Ba4TiTa3O12 (#123) / GGA-PBEsol / bulk modulus K 188 GPa
Sc29Ta8Ag43 (#121) / r²SCAN / mass density 8.03 g/cm³ / ΔE vs. competing phases 73 meV/atom / cohesive energy per atom 3.98 eV atom⁻¹ / D(EF) 0.69 per eV per atom
Ca2Fe3RuSi4 (#1) / r²SCAN / volume per atom 16.1 Å^3/atom
Sn3SiO5 (#57) / r2SCAN+rVV10 / formation energy -1.94 eV atom⁻¹
Mn2RhTe6 (#162) / r2SCAN+rVV10 / formation energy -0.41 eV atom⁻¹
LuAl3O6 (#15) / r²SCAN / formation energy -3.43 eV atom⁻¹
Fe2WO6 (#36) / r2SCAN+U / formation energy -1.83 eV atom⁻¹
HfMoO5 (Pbcm) / r2SCAN+rVV10 / net magnetization 0.00 Bohr magnetons per atom